First-principles data

r2SCAN run on Mn at the fcc Ir Σ9 (221)[11̄0] symmetric tilt GB, substituting on the most open Ir site, one solute atom per 0.89 nm² (remark: this method missed its lab check) finished: dopant or impurity segregation energy, bulk Ir substitutional site as zero (negative if trapped) = -0.07 eV
RPBE run on Si at the Ir/TiN coincidence phase boundary with (111) planes facing each other and Ti-terminated TiN, one solute atom per 1.02 nm², matched at 16:13 surface cells, rotated by 13.9°, TiN strained by 0.8% and 0.8% (remark: not checked against measurements; an idealized interface, with no sites tried inside the TiN) finished: minimum segregation energy over all sites, relative to a substitutional site in bulk Ir (negative if bound) = -0.08 eV